Simulation summary

WC run on HfFe5 (F-43m), -2% biaxial strain in the (001) plane finished: magnetic moment per atom = 1.6 μB per atom
r2SCAN run on Co3Pt2Ni (P3m1), on the lattice of Ru3Pt2Ni finished: magnetic moment per atom = 1.3 μB per atom